Simulation summary

RPBE-D3//r²SCAN+rVV10 gives acetone adsorbed on α-cristobalite SiO2(101) with 2.4 OSiMe3 and 2.4 OH per nm² (coverage 0.61 per nm², reacted: C4H9O (with CH3 from the surface, on Si)) (remark: not checked against measurements; one of several forms of this termination; other products may be lower) an E_ads for reactive adsorption from the gas phase (negative if exothermic) of -1.39 eV. ωB97M-V//r²SCAN+rVV10 gives SOCl2 on an amorphous HfO2 film surface with [OH] = 6.7 nm⁻² (coverage 0.84 per nm², reacted: split into SO2Cl (with O from the surface, on Hf) and Cl (on Hf), 1 S-Cl bond opened) (remark: not checked against measurements; one small patch, and a learned potential made the glass; other products may be lower) an E_ads for reactive adsorption from the gas phase (negative if exothermic) of -1.97 eV.